Calculated properties

TiMgLuH7 in P4mm
functional: r2SCAN+rVV10
largest local moment: 0.66 μ_B
saturation magnetic polarisation Js: 0.00 T
absolute value of the spin polarization at EF: 0.00 %
energy by which FM order is favored over the best competing order: -73 meV per magnetic atom

Co3Zr in R-3m, (01-12) face
functional: r²SCAN
workfunction: 4.03 eV

Al3MnCa2 in R-3m, (02-21) face
functional: r²SCAN
workfunction: 3.32 eV

PdMn6Ta in Amm2
functional: r²SCAN
shear modulus G: 46 GPa
Young's modulus: 120 GPa

RuNb2MgSe6 in Pmn21
functional: r2SCAN+rVV10
atomic volume: 19.8 Å³ per atom

Zn3O in P3m1
functional: r²SCAN
crystallographic density Dx: 6.52 g/cm^3
formation energy ΔEcp relative to the most competing phases: 179 meV per atom
cohesive energy per atom: 2.45 eV atom⁻¹
electronic DOS g(EF): 0.18 per eV per atom

Al3ScO6 in Pbca
functional: r²SCAN
heat of formation: -3.39 eV atom⁻¹

AlRhCa in Pnma
functional: r²SCAN
crystallographic density Dx: 4.86 g/cm^3
cohesive energy per atom: 4.41 eV atom⁻¹
electronic DOS g(EF): 0.481 per eV per atom

Hg2Ag2GeO5 in C2
functional: r2SCAN+rVV10
calculated band-gap energy: 0.28 eV

tetragonal CuMnAs
functional: r²SCAN
bulk modulus B0: 86 GPa

AlSi5B23 in P1
functional: HSE
calculated band-gap energy: 1.79 eV

MnFe3O10P2 in C2
functional: r2SCAN+U
heat of formation: -2.13 eV atom⁻¹

AlSiCN in P3m1
functional: r²SCAN
shear modulus G: 157 GPa
Young's modulus: 380 GPa

AlInSr2O5 in P-1
functional: r²SCAN
net spin moment: 0.00 μ_B/atom

ZnSi2O5 in Cmme
functional: r2SCAN+rVV10
net spin moment: 0.00 μ_B/atom

V7ZnO12 in P1
functional: r2SCAN+U
heat of formation: -2.38 eV atom⁻¹

NaNbO3 in Cmcm
functional: r²SCAN
bulk modulus B0: 104 GPa
measured: NaNbO3 (Pbcm): bulk modulus 157.5 GPa (298 K)

Ni3AlSn in C2/m
functional: r²SCAN
net spin moment: 0.00 μ_B/atom

In7Ge3 in P-3m1
functional: GGA-PBEsol
crystallographic density Dx: 6.57 g/cm^3
electronic DOS g(EF): 0.31 per eV per atom

CrMn2S3 in Ibam, (1 3 0) face
functional: r²SCAN
surface energy per unit area: 0.54 J/m²

Ge3WN6 in P-1, no spin
functional: r²SCAN
crystallographic density Dx: 7.41 g/cm^3
cohesive energy per atom: 4.89 eV atom⁻¹

CaOs2O6 in Pnma
functional: r²SCAN
bulk modulus B0: 151 GPa

MgRu2O5 in C2/m
functional: r²SCAN
net spin moment: 0.00 μ_B/atom

Cd4As2IBr in I-42m
functional: r2SCAN+rVV10
net spin moment: 0.00 μ_B/atom

Sb4As2Te3 in R-3m
functional: r2SCAN+D4
atomic volume: 30.1 Å³ per atom

InRuCa3P4 in P21212
functional: r²SCAN
calculated band-gap energy: 0.00 eV

RhCoO3 in R3c
functional: HSE
calculated band-gap energy: 2.51 eV

Al2BeSiP4 in I-4
functional: r²SCAN
heat of formation: -0.58 eV atom⁻¹

Bi2MnTi4 in I4/mcm, double counting: fixed, bands: r2scan, kelvin: 600
functional: r2SCAN+DMFT at 600 K with a fixed double counting
smaller of the magnetic-ion shares of the valence and conduction band edge states in DMFT, taken as 0 when no gap exists or a wide band sets it: 0.00 %

TaAg2SbO6 in C2/c, (1 0 0) face
functional: r²SCAN
surface energy per unit area: 0.67 J/m²

Gd4O5 in P-3m1
functional: r²SCAN
atomic volume: 16.6 Å³ per atom

Sn3Hf in Cmmm
functional: r²SCAN
heat of formation: -0.16 eV atom⁻¹